First-principles data

PBEsol ΔSCF on r2SCAN+rVV10 geometries gives an N atom (in C6H18N3Sn; bonded to 2 C and Sn, and to Ru of the surface) of reacted Sn(NMe2)4 (split into C6H18N3Sn (on Ru) and C2H7N (with H from the slab, with no bond to the surface)) on H-covered Ru(0001) (θ = 1 ML, fcc sites) (coverage 0.99 per nm²) (remark: not checked against measurements; other products may be lower) a N 1s BE shift vs. N bonded to 2 C and Sn in Sn(NMe2)4(g) (WF of adsorbate-free surface added) of -0.73 eV.

r2SCAN ΔSCF predicts that Si on Al's site in wurtzite AlN [P63mc] (charge -1, atom: N with 1 Si at 1.80 Å and 3 Al at 1.86 to 1.98 Å, 1.8 Å from the defect) (remark: such values missed their lab check) has a N 1s core-electron binding energy shift (ΔCEBE) relative to the pristine lattice of -0.61 eV, an initial-state contribution to the N 1s core-level shift relative to the perfect crystal of -0.35 eV and a final-state relaxation contribution to the N 1s BE shift from the perfect-lattice value of -0.26 eV.

PBEsol ΔSCF on r2SCAN+rVV10 geometries gives an N atom (in C11H24HfN3; bonded to H, 2 C and Hf; donating an H bond to O) of reacted HfCp(NMe2)3 (turned into C11H24HfN3 (with H from the slab, on O)) on amorphous SiO<sub>2</sub> with a surface OH density of 4.1 nm⁻² (coverage 0.69 per nm²) (remark: not checked against measurements; one small patch, and a learned potential made the glass; the surface is metastable, as it has a lower form; other products may be lower) a N 1s core-level shift (CLS) from the N site with 2 C and one Hf as bonded neighbors in gas-phase Hf(C5H5)(NMe2)3 of 2.16 eV.

HSE06 ΔSCF on r2SCAN geometries gives the B<sub>Si</sub>-Ge<sub>Si</sub> complex in beta-Si<sub>3</sub>N<sub>4</sub> (charge -1, atom: N with 1 B at 1.58 Å, 1 Si at 1.71 Å and 1 Ge at 1.81 Å, 1.6 Å from the defect) (remark: such values missed their lab check) a N 1s core-level shift relative to the same site in the perfect crystal of -0.93 eV and a ΔE<sub>B</sub>(N 1s) relative to the perfect-crystal N site average of -1.23 eV.

PBEsol ΔSCF on r2SCAN+rVV10 geometries gives an N atom (in C2H6N; bonded to 2 C, and to Al of the surface) of reacted Ta(NMe2)5 (split into C8H24N4Ta (on Al and O) and C2H6N (on Al)) on bare α-Al2O3(0001) (coverage 0.73 per nm²) (remark: not checked against measurements; other products may be lower) a core-level N 1s binding-energy shift (relative to N bonded to 2 C and Ta in gaseous Ta(NMe2)5, the mean over its unlike such atoms) of -0.80 eV.

r2SCAN ΔSCF on HSE06 geometries predicts that an N atom (bonded to 3 Si at 1.70 to 1.79 Å; 3.4 Å from the defect's centre; 3.7 Å into the amorphous Si3N4 from the interface) at a Si dangling bond (backed by two N and one O) (charge 0; spin moment 1 μB; 0.7 Å into the amorphous Si3N4 from the interface) in a stack of SiO<sub>2</sub>-on-Si<sub>3</sub>N<sub>4</sub> structure (remark: atoms' shifts narrowly missed their lab check; one small model of the interface; the mean of any spin-split line) has a N 1s core-level shift (CLS) referenced to the same atom in the defect-free cell of 0.00 eV.

HSE06 ΔSCF on r2SCAN geometries predicts that the S<sub>N</sub>-V<sub>N</sub> complex in wurtzite GaN [P6<sub>3</sub>mc, hexagonal] (charge 0, atom: N with 4 Ga at 1.90 to 1.99 Å, 3.4 Å from the defect) (remark: such values missed their lab check) has a N 1s core-electron binding energy shift (ΔCEBE) relative to the pristine lattice of -0.54 eV.

r2SCAN ΔSCF on r2SCAN+rVV10 geometries gives an N atom (bonded to 2 C and Hf, and to Hf of the surface; one of 2 alike) of intact adsorbed Hf(NMe2)4 on clean m-HfO<sub>2</sub>(-111) (coverage 0.76 per nm²) (remark: not checked against measurements) a N 1s XPS chemical shift vs. N bonded to 2 C and one Hf in gaseous tetrakis(dimethylamido)hafnium of -0.13 eV, a nitrogen 1s chemical shift (initial-state part, relative to nitrogen bonded to 2 C and Hf in TDMAH vapour) of 0.89 eV and a final-state (FS) term of the N 1s CLS vs. N coordinated by 2 C and Hf in a free TDMAH molecule of -1.02 eV.